Simulation summary

Q: What does optB88-vdW//rev-vdW-DF2 give for the reaction WH2Cp2(g) + 20 N2O(g) → W(s) + 10 CO2(g) + 6 H2(g) + 20 N2(g) (remark: this method missed its lab check, putting depositions too far uphill)?
A: The ΔE_elec of reaction is -48.37 eV, the reaction free energy at 200 °C with each gas at 1 bar is -60.21 eV, the reaction free energy at 300 °C with each gas at 1 bar is -62.31 eV and the reaction free energy at 400 °C with each gas at 1 bar is -64.46 eV.

Task: estimate the RPBE//rev-vdW-DF2 result for the reaction Ti(N(CH3)2)2Cl2(g) + 6 SiH3Cl(g) → TiSi2(s) + 4 SiH2Cl2(g) + 2 CH3NCH2(g) + 6 H2(g) (remark: this method missed its lab check, putting depositions too far uphill).
Answer: ΔE_elec of reaction 2.43 eV, reaction free energy at 200 °C with each gas at 1 bar -0.75 eV, reaction free energy at 300 °C with each gas at 1 bar -1.31 eV and reaction free energy at 400 °C with each gas at 1 bar -1.88 eV

Q: What does rev-vdW-DF2 give for the reaction Ni(EtCp)2(g) + 14 O2(g) → Ni(s) + 14 CO2(g) + 9 H2(g) (remark: this method missed its lab check, putting depositions too far uphill)?
A: The ΔE_elec of reaction is -55.26 eV, the reaction free energy at 200 °C with each gas at 1 bar is -60.59 eV, the reaction free energy at 300 °C with each gas at 1 bar is -61.45 eV and the reaction free energy at 400 °C with each gas at 1 bar is -62.33 eV.

Q: What does r2SCAN+rVV10//rev-vdW-DF2 give for the reaction Rh(CH2CHCH2)(CO)2(g) + 3 O2(g) → Rh(s) + 3 CO2(g) + 2 CO(g) + 5/2 H2(g) (remark: this method missed its lab check, putting depositions too far uphill)?
A: The ΔE_elec of reaction is -10.40 eV, the reaction free energy at 200 °C with each gas at 1 bar is -12.75 eV, the reaction free energy at 300 °C with each gas at 1 bar is -13.15 eV and the reaction free energy at 400 °C with each gas at 1 bar is -13.55 eV.

Task: estimate the r2SCAN+rVV10//rev-vdW-DF2 result for the reaction Co(iPr-amd)2(g) + 24 N2O(g) → Co(s) + 12 CO2(g) + 4 HCN(g) + 15 H2(g) + 24 N2(g) (iPr-amd: N,N'-diisopropylacetamidinate) (remark: this method missed its lab check, putting depositions too far uphill).
Answer: ΔE_elec of reaction -43.87 eV, reaction free energy at 200 °C with each gas at 1 bar -68.22 eV, reaction free energy at 300 °C with each gas at 1 bar -72.38 eV and reaction free energy at 400 °C with each gas at 1 bar -76.62 eV

Task: estimate the r2SCAN+rVV10//rev-vdW-DF2 result for the reaction RuCp2(g) → Ru(s) + 5 C2H2(g) (remark: this method missed its lab check, putting depositions too far uphill).
Answer: ΔE_elec of reaction 11.21 eV, reaction free energy at 200 °C with each gas at 1 bar 7.38 eV, reaction free energy at 300 °C with each gas at 1 bar 6.67 eV and reaction free energy at 400 °C with each gas at 1 bar 5.96 eV

Q: What does RPBE//rev-vdW-DF2 give for MoCl5(g) + 9/2 SiH3N(CH3)2(g) → MoSi2(s) + 9/2 CH3NCH2(g) + 5/2 SiCl2(g) + 9 H2(g) (remark: this method missed its lab check, putting depositions too far uphill)?
A: The ΔE_elec of reaction is 4.23 eV, the reaction free energy at 200 °C with each gas at 1 bar is -3.28 eV, the reaction free energy at 300 °C with each gas at 1 bar is -4.60 eV and the reaction free energy at 400 °C with each gas at 1 bar is -5.93 eV.

Q: What does r2SCAN+rVV10//rev-vdW-DF2 give for the reaction Ir(acac)3(g) + 9/2 O2(g) → Ir(s) + 15 CO(g) + 21/2 H2(g) (acac: acetylacetonate) (remark: this method missed its lab check, putting depositions too far uphill)?
A: The ΔE_elec of reaction is 4.38 eV, the reaction free energy at 200 °C with each gas at 1 bar is -12.38 eV, the reaction free energy at 300 °C with each gas at 1 bar is -15.26 eV and the reaction free energy at 400 °C with each gas at 1 bar is -18.15 eV.

Task: estimate the optB88-vdW//rev-vdW-DF2 result for the reaction CoCp2(g) + 4 SiH3Cl(g) → CoSi2(s) + 2 SiCl2(g) + 5 C2H2(g) + 6 H2(g) (remark: this method missed its lab check, putting depositions too far uphill).
Answer: ΔE_elec of reaction 10.98 eV, reaction free energy at 200 °C with each gas at 1 bar 4.93 eV, reaction free energy at 300 °C with each gas at 1 bar 3.82 eV and reaction free energy at 400 °C with each gas at 1 bar 2.69 eV